Simulation summary

- SbS2 (space group C2/m, #12), -1% biaxial strain in the (001) plane: r2SCAN+D3(BJ) mean atomic volume 23 Å³/atom